{"formula": "low-density non-crystalline InGaZnO4 (mass density 5.53 g/cm³)", "case": "In atom (bonded to 6 O; 3.78 Å from the defect) at interstitial H (charge -1; as H on metal; nearest metals Ga at 1.6 Å, In at 2.5 Å, In at 2.5 Å, Zn at 2.6 Å and Ga at 2.6 Å)", "xc": "r²SCAN", "remark": "not checked against measurements; a learned potential made the glass; usually not the lowest form at this charge; without the cell's charged background, about 0.2 eV higher per unit of positive charge; with the core hole its sign may differ", "initial-state In 1s core-level shift (CLS) from the mean In binding energy in the defect-free film [eV]": 0.18, "initial-state In 1s core-level shift (CLS) from the same atom's binding energy in the pristine structure [eV]": 0.00}